First-principles data

| formula | space group | theory | result |
|---|---|---|---|
| Gd₄Po₃S₄ | C2/m, #12 | r²SCAN+rVV10 | ΔHf -1.87 eV atom⁻¹ |
| YNi₂Si₂ | I4/mmm, #139 | DFT (r2SCAN) | average net Bader charge per Y atom 1.74 e; average net Bader charge per Ni atom -0.63 e; average net Bader charge per Si atom -0.24 e |
| Ca4ZnFe3Si8O24 | P2 | r²SCAN+U | total magnetic moment per atom 0.10 Bohr magnetons per atom |
| NiSbTe | Pmn2₁, #31 | DFT (r2SCAN) | CIE L* 80; color coordinate a* -2; b* value 1; CIELAB chroma C* 2 |